Task: estimate the r²SCAN+rVV10 result for Ta substituting for Sr in SrCu2O3 (space group Cmmm) (1 in 6).
Answer: electronic DOS in a window of about ±0.4 eV centered on the Fermi energy 0.327 states/eV per atom